Calculated properties

| crystal | system | theory | Wiberg bond order (WBO) of the silicon–silicon bond to the leaving group | intrinsic atomic orbital (IAO) charge on the Si center [e] | IAO charge q(Si) of the leaving atom [e] |
|---|---|---|---|---|---|
| first intermediate in the aqueous cleavage of the Si-Si bond of Si(SiH3)(OH)2-SiH3 (a cluster model of silicon) by water | 6 further explicit waters, in pure water, associative path; at this point: adduct | ωB97M-V/SMD//B3LYP-D4 | 0.78 | 1.18 | 0.18 |
| intermediate in the aqueous cleavage of the Si-Si bond of Si(SiH3)3-SiH3 (a cluster model of silicon) by acid hydrolysis with H3O⁺ | 3 further explicit waters, etchant at 1 mol/L, dissociative path; at this point: with the bond broken and nothing in its place | ωB97M-V/SMD//B3LYP-D4 | 0.18 | 0.17 | 0.80 |